According to HSE06 hybrid DFT, SnGeSi₁₄C₄ in Pm, #6 (remark: doubtful: it includes the strain energy of another functional's geometry) has an energy of mixing from GeSi7C2 and SnSi7C2 in the R3m structure of -2.452 meV/atom.